Calculated properties

## FeCuIr4Se8 in F-43m, #216, +1% uniaxial strain along [001], other dimensions held
GGA-PBE results
remark: not the ground state
avg. NN distance rNN: 2.477 angstrom
min. Se–1NN distance: 2.458 angstrom
longest Se–X distance (X = first-shell neighbor): 2.532 angstrom

## zinc(II) chloride in R-3m, #166
rev-vdW-DF2 results
remark: without LO-TO splitting
highest Γ-point phonon frequency: 251 cm-1

## Ti5W3C4 in R3m, +0.5% biaxial strain in the (0001) plane
GGA-PBEsol results
average volume per atom: 12.6 A^3/atom

## EuVS4 in I41/amd, #141
GGA-PBEsol results
maximum atom-resolved spin moment: 6.273 μ_B